Simulation summary

We ran r2SCAN meta-GGA on a vanadium dopant on a lead site in PZT 50/50 (Pb₂ZrTiO₆) [R3m, No. 160] (on the 3a site with 9 O neighbours at a mean 2.77 Å) and found that its distance from the V atom to its nearest neighbour, O (charge -2) is 2.08 Å and its displacement of the V atom from the lattice site (charge -2) is 1.49 Å.